Calculated properties

We ran MACE-MPA-0+D3(BJ) (machine-learned potential) on Sn2ZrS5Se in P3m1, no. 156 (at the lattice parameters of TiSn2S5Se) and found that its lowest optical phonon at the zone centre (negative if imaginary) is 27.55 cm⁻¹. We ran GGA-PBEsol on Ti3Ir2In3 in P-62m and found that its elastic constant C33 is 263.9 GPa, its elastic constant C44 is 76.30 GPa, its Poisson's ratio (Hill average) is 0.289, its longitudinal speed of sound in a polycrystal is 4.910 km/s, its transverse speed of sound in a polycrystal is 2.674 km/s and its elastic Debye temperature is 343.4 K. When OsV in Pm-3m, no. 221 is calculated with AM05, the density of states within about 0.2 eV of the Fermi level is 1.318 states/eV per atom and the mean Fermi velocity is 3.802 10⁵ m/s. We ran GGA-PBEsol on RuCoCaGe2 in I-4m2, no. 119 and found that its bulk modulus is 112 GPa.